| formula | space group | theory | result |
|---|---|---|---|
| cadmium indium bromide CdInBr₃ | #62 | r2SCAN+rVV10 | normalized first moment of the occupied Br 4p projected density of states about the VBM -2.72 eV |
| barium lanthanum indium sulfide BaLa₂In₂S₇ | #55 | DFT (r2SCAN) | normalized first moment of the occupied In 5s projected density of states about the VBM -6.17 eV; n(In 5p) per atom summed over filled states 1.6; n(S 3p) per atom summed over filled states 4.8; normalized first moment of the occupied S 3p projected density of states about the VBM -1.87 eV |